Simulation summary

crystal & symmetry & system & method & remark & initial-state part of the As 3d shift (relative to the perfect crystal) [eV] \\
\hline
cubic BAs & F-43m & As on B's site next to C on As's site, charge -1, atom: As with 1 C at 2.16 Å and 3 As at 2.45 to 2.47 Å, part of the defect & r2SCAN ΔSCF & such values missed their lab check; one k-point can split like atoms by about 0.3 eV & -0.24 \\